amorphous HfO2 film surface with an areal OH density of 6.7/nm², reaction C5H13O2Si* + H2O → C5H14O3Si + H* at a full inhibitor layer of trimethoxy(propyl)silane (bound by Si(nPr)(OMe)3 + H* → SiC5H13O2* + CH4O; 2.5 per nm²), 1.19 nm² slab cell, gas phase at 10 Pa
functional: transition-state theory on r²SCAN+rVV10
remark: this method missed its lab check on layers' densities and losses; a higher saddle may lie on the way; one patch of a glass that a learned potential made; with estimated vibrations
log10 of the prefactor of the reaction from the adsorbed state in s⁻¹ (250 °C): 11.9
log10 of the rate constant of the reaction from the adsorbed state in s⁻¹ (250 °C): -1.2

amorphous Si3N4 with 4.3 NH2 and 4.3 NH per nm², reaction Mo(CO)6 → Mo(CO)5* + CO at a full inhibitor layer of acetic acid (bound by AcOH + NH2* → C2H3O2* + NH3; 4.3 per nm²), less one molecule per cell,, 1.16 nm² cell, gas at 10 Pa
functional: transition-state theory on r²SCAN+rVV10
remark: not checked against measurements; its edge-sharing tetrahedra may be unusually reactive; one patch of a glass that a learned potential made; the slab has a lower form; with estimated vibrations
log10 of the prefactor of the reaction from the adsorbed state in s⁻¹ (250 °C): 12.0
log10 of the rate constant of the reaction from the adsorbed state in s⁻¹ (250 °C): 0.8

bare Cu(111), reaction HfCp2Cl2 → Hf(C5H5)2Cl* + Cl* (HfCp2Cl2 = dichlorobis(cyclopentadienyl)hafnium) at a full inhibitor layer of acetic acid (bound by AcOH → C2H3O2* + ½ H2; 6.7 per nm²), less one molecule per cell,, 1.48 nm² cell, gas at 10 Pa
functional: transition-state theory on r²SCAN+rVV10
remark: not checked against measurements; the inhibitors move aside, over an unknown barrier; with estimated vibrations
log10 of the prefactor of the reaction from the adsorbed state in s⁻¹ (250 °C): 12.6
log10 of the rate constant of the reaction from the adsorbed state in s⁻¹ (250 °C): -2.7

bare (110) face of molybdenum, reaction MoCl5 → MoCl4* + Cl* at a full inhibitor layer of butylamine (bound by BuNH2 → C4H10N* + ½ H2; 5.9 per nm²), less one molecule per cell,, 1.54 nm² slab cell, gas phase at 10 Pa
functional: transition-state theory on r²SCAN+rVV10
remark: not checked against measurements; from a constrained structure, not a true saddle; the adsorbed precursor is ionized, so this holds only at about one per cell; the rate leaves out the wait in a deeper state, so may be far too fast; the top may be a constrained point on the way into the layer; with estimated vibrations
log10 of the prefactor of the reaction from the adsorbed state in s⁻¹ (400 °C): 12.2
log10 of the rate constant of the reaction from the adsorbed state in s⁻¹ (400 °C): 7.9

Si(100)-(2×1):H with one H per dimer atom, reaction Si-H* + MoOF4 → Si-(MoOF4·H)*, 1.18 nm² slab cell, gas phase at 10 Pa
functional: transition-state theory on r²SCAN+rVV10
remark: this method missed its lab check on sticking probabilities; an electron probably moves on adsorption; with estimated vibrations
log10 of the prefactor of the reaction from the adsorbed state in s⁻¹ (250 °C): 12.6
log10 of the rate constant of the reaction from the adsorbed state in s⁻¹ (250 °C): 2.4

amorphous Al2O3 film surface with an areal OH density of 7.2/nm², reaction [C2H3O2]* + AlMe2(OiPr) → Me* + [C2H3O2]AlMe(OiPr)* (AlMe2(OiPr) = isopropoxodimethylaluminium) at a full inhibitor layer of acetic acid (bound by AcOH + OH* → C2H3O2* + H2O; 5.4 per nm²), 1.11 nm² slab cell, gas phase at 10 Pa
functional: transition-state theory on r²SCAN+rVV10
remark: not checked against measurements; one patch of a glass that a learned potential made; the reference layer relaxed to a lower form; the slab has a lower form; with estimated vibrations
log10 of the prefactor of the reaction from the adsorbed state in s⁻¹ (250 °C): 13.1
log10 of the rate constant of the reaction from the adsorbed state in s⁻¹ (250 °C): -8.6

clean (100) surface of TiN, reaction H2 → H* + H* (with one H going to the surface's N), 1.16 nm² slab cell, gas phase at 10 Pa
functional: transition-state theory on r²SCAN+rVV10
remark: this method missed its lab check on barriers; with estimated vibrations
log10 of the prefactor of the reaction from the adsorbed state in s⁻¹ (250 °C): 12.2
log10 of the rate constant of the reaction from the adsorbed state in s⁻¹ (250 °C): 5.1

methylated a-SiO2 (SiOCH model) with 2.8 Si-CH3 and 1.4 OH per nm², reaction [C2H3O2]* + Ru(cymene)(chd) → [C2H3O2]Ru(cymene)* + chd (Ru(cymene)(chd) = (1,3-cyclohexadiene)(p-cymene)ruthenium) at a full inhibitor layer of acetic acid (bound by AcOH + OH* → C2H3O2* + H2O; 0.7 per nm²), 1.45 nm² slab cell, gas phase at 10 Pa
functional: transition-state theory on r²SCAN+rVV10
remark: not checked against measurements; from a constrained structure, not a true saddle; one patch of a glass that a learned potential made; the constraint may raise the top; the slab may have a lower form; the true top may be higher; with estimated vibrations
log10 of the prefactor of the reaction from the adsorbed state in s⁻¹ (250 °C): 11.9
log10 of the rate constant of the reaction from the adsorbed state in s⁻¹ (250 °C): -19.6

Cu2O(100) surface bearing 5.6 bridging OH groups per nm², representing the native oxide of copper, reaction O-H* + MoCl5 → O-MoCl4* + HCl at a full inhibitor layer of aniline (bound by aniline + OH* → C6H6N* + H2O; 4.2 per nm²), 1.43 nm² slab cell, gas phase at 10 Pa
functional: transition-state theory on r²SCAN+rVV10
remark: not checked against measurements; the adsorbed precursor is ionized, so this holds only at about one per cell; with estimated vibrations
log10 of the prefactor of the reaction from the adsorbed state in s⁻¹ (400 °C): 12.8
log10 of the rate constant of the reaction from the adsorbed state in s⁻¹ (400 °C): -3.1

bare (0001) face of cobalt, reaction Hf(NMe2)4 → Hf(NMe2)3* + NMe2* (Hf(NMe2)4 = tetrakis(dimethylamido)hafnium) at a full inhibitor layer of acetylacetone (enol) (bound by Hacac → C5H7O2* + ½ H2; 2.7 per nm²), 1.47 nm² slab cell, gas phase at 10 Pa
functional: transition-state theory on r²SCAN+rVV10
remark: not checked against measurements; a structure isn't fully relaxed; from a constrained structure, not a true saddle; with estimated vibrations
log10 of the prefactor of the reaction from the adsorbed state in s⁻¹ (250 °C): 9.9
log10 of the rate constant of the reaction from the adsorbed state in s⁻¹ (250 °C): -25.8

bare (0001) face of ruthenium, reaction [C6H15O3Si]* + Ru(dmbd)(CO)3 → [C6H15O3Si]Ru(dmbd)(CO)2* + CO (Ru(dmbd)(CO)3 = tricarbonyl(2,3-dimethylbutadiene)ruthenium) at a full inhibitor layer of trimethoxy(propyl)silane (bound by Si(nPr)(OMe)3 → SiC6H15O3* + ½ H2; 1.9 per nm²), 1.57 nm² slab cell, gas phase at 10 Pa
functional: transition-state theory on r²SCAN+rVV10
remark: not checked against measurements; with estimated vibrations
log10 of the prefactor of the reaction from the adsorbed state in s⁻¹ (250 °C): 11.7
log10 of the rate constant of the reaction from the adsorbed state in s⁻¹ (250 °C): -5.0

bare (110) face of tungsten, reaction MoCl5 → MoCl4* + Cl* at a full inhibitor layer of methanethiol (bound by MeSH → CH3S* + ½ H2; 8.1 per nm²), less one molecule per cell,, 1.48 nm² slab cell, gas phase at 10 Pa
functional: transition-state theory on r²SCAN+rVV10
remark: not checked against measurements; each molecule is taken to wait as the bound ion; the adsorbed precursor is ionized, so this holds only at about one per cell; the reference layer relaxed to a lower form; with estimated vibrations
log10 of the prefactor of the reaction from the adsorbed state in s⁻¹ (400 °C): 11.4
log10 of the rate constant of the reaction from the adsorbed state in s⁻¹ (400 °C): 2.6

NH2/NH3-terminated AlN(0001), with NH2 on 3/4 and NH3 on 1/4 of the topmost Al atoms, reaction MoO2Br2 → MoO2Br2* (in which the surface's N-H bond parts), 1.00 nm² slab cell, gas phase at 10 Pa
functional: transition-state theory on r²SCAN+rVV10
remark: this method missed its lab check on sticking probabilities; includes a surface proton's move; the polar slab has an unscreened field; with estimated vibrations
log10 of the prefactor of the reaction from the adsorbed state in s⁻¹ (250 °C): 13.7
log10 of the rate constant of the reaction from the adsorbed state in s⁻¹ (250 °C): 7.3

hydroxylated m-ZrO2(-111) with 4.5 × 10¹⁴ bridging OH/cm², reaction O-H* + Ru(EtCp)2 → O-Ru(EtCp)* + EtCpH (Ru(EtCp)2 = bis(ethylcyclopentadienyl)ruthenium) at a full inhibitor layer of butylphosphonic acid (bound by BuPO3H2 + OH* → PC4H10O3* + H2O; 4.5 per nm²), less one molecule per cell,, 1.33 nm² slab cell, gas phase at 10 Pa
functional: transition-state theory on r²SCAN+rVV10
remark: not checked against measurements; from a constrained structure, not a true saddle; the reference layer relaxed to a lower form; with estimated vibrations
log10 of the prefactor of the reaction from the adsorbed state in s⁻¹ (250 °C): 12.5
log10 of the rate constant of the reaction from the adsorbed state in s⁻¹ (250 °C): -38.8

bare Pt(111), reaction Ru(tmm)(CO)3 → Ru(tmm)(CO)2* + CO* (Ru(tmm)(CO)3 = tricarbonyl(trimethylenemethane)ruthenium) at a full inhibitor layer of ethanol (bound by EtOH → C2H5O* + ½ H2; 4.2 per nm²), 1.67 nm² cell, gas at 10 Pa
functional: transition-state theory on r²SCAN+rVV10
remark: not checked against measurements; from a constrained structure, not a true saddle; the reference layer relaxed to a lower form; the top may be a constrained point on the way into the layer; with estimated vibrations
log10 of the prefactor of the reaction from the adsorbed state in s⁻¹ (250 °C): 11.8
log10 of the rate constant of the reaction from the adsorbed state in s⁻¹ (250 °C): -3.9

native oxide of molybdenum, modeled as amorphous MoO3 with 4.1 OH per nm², reaction MoCl5 → MoCl4* + Cl* at a full inhibitor layer of aniline (bound by aniline + OH* → C6H6N* + H2O; 2.7 per nm²), 1.46 nm² slab cell, gas phase at 10 Pa
functional: transition-state theory on r²SCAN+rVV10
remark: not checked against measurements; a structure isn't fully relaxed; from a constrained structure, not a true saddle; one patch of a glass that a learned potential made; with estimated vibrations
log10 of the prefactor of the reaction from the adsorbed state in s⁻¹ (400 °C): 13.2
log10 of the rate constant of the reaction from the adsorbed state in s⁻¹ (400 °C): 10.7

amorphous TiO2 film surface with an areal OH density of 4.1/nm², reaction O-H* + MoO2Cl2 → O-MoO2Cl* + HCl at a full inhibitor layer of aniline (bound by aniline + OH* → C6H6N* + H2O; 2.7 per nm²), less one molecule per cell,, 1.46 nm² slab cell, gas phase at 10 Pa
functional: transition-state theory on r²SCAN+rVV10
remark: not checked against measurements; one patch of a glass that a learned potential made; with estimated vibrations
log10 of the prefactor of the reaction from the adsorbed state in s⁻¹ (400 °C): 13.2
log10 of the rate constant of the reaction from the adsorbed state in s⁻¹ (400 °C): 5.8

a-WO3 with 4.1 OH/nm² (W native oxide model), reaction Ru(EtCp)2 → Ru(EtCp)* + EtCp* (Ru(EtCp)2 = bis(ethylcyclopentadienyl)ruthenium), 1.46 nm² slab cell, gas phase at 10 Pa
functional: transition-state theory on r²SCAN+rVV10
remark: this method missed its lab check on sticking probabilities; a higher saddle may lie on the way; one patch of a glass that a learned potential made; the saddle covers only part of the step; with estimated vibrations
log10 of the prefactor of the reaction from the adsorbed state in s⁻¹ (250 °C): 12.8
log10 of the rate constant of the reaction from the adsorbed state in s⁻¹ (250 °C): -13.3